DFT results

1. hexagonal GdOF (space group P6̄2m, No. 189): r2SCAN (remark: the magnetic order is undecided) largest atomic magnetic moment 6.91 Bohr magnetons, magnetization 0.00 T, energy advantage of parallel spin alignment over the best alternative arrangement -1 meV per magnetic atom